DFT results

monoclinic Sr2ThCu2S5 in C2/m was studied in GGA-PBEsol (remark: doubtful), where its static εr equals 16.8.
Within PET-OMAD-S (machine-learned potential), triclinic Mg2Hg4Se3S3 in P1 is found to have a G_VRH of 14.02 GPa, an aggregate Young's modulus Y (VRH) of 38.63 GPa, a polycrystalline Poisson's ratio ν (Hill average) of 0.378, a longitudinal sound velocity vl (polycrystalline) of 3.360 km s⁻¹, an aggregate shear-wave velocity VS of 1.491 km s⁻¹ and a Debye temperature from elastic wave velocities of 169.1 K.
hexagonal SiSn in P6_3mc (biaxially strained by -1.5% in the (0001) plane) was studied in MACE-MPA-0 (machine-learned potential) (remark: without LO-TO splitting), where its highest optical phonon frequency at Γ equals 313 1/cm.
Within GGA-PBEsol, tetragonal Zn2SO in P-4m2 (remark: doubtful) is found to have an average lattice thermal conductivity at 300 K of 17.24 W m⁻¹ K⁻¹.
monoclinic BaSrPtI in P2_1/m was studied in r2SCAN meta-GGA, where its DOS near EF (about ±0.4 eV) equals 0.431 states/eV per atom, its G_VRH equals 12.47 GPa, its aggregate Young's modulus Y (VRH) equals 32.76 GPa, its largest normal-mode wavenumber at the simulation cell's Brillouin-zone center equals 134.4 1/cm, its polycrystalline Poisson's ratio ν (Hill average) equals 0.313 and its longitudinal sound velocity vl (polycrystalline) equals 2.675 km s⁻¹.
Within DFT-LDA, sperrylite (PtAs2) (remark: doubtful: the gap is so narrow that the bands may be crossed or inverted) is found to have a calculated band gap of 0.10 eV. Experimentally, it has a band gap of 0.8 eV (polycrystal, thermal gap, approximate, sintered sample, from 700-1000 K data, resistivity vs temperature).
Within GGA-PBEsol, monoclinic Ge4S2SeTe in Cm is found to have a lowest optical phonon frequency at Γ (imaginary shown as negative) of 42.18 1/cm.
rhombohedral LiIrSe2 in R-3m was studied in HSE06 hybrid DFT, where its mean atomic volume equals 18.5 Å³ per atom.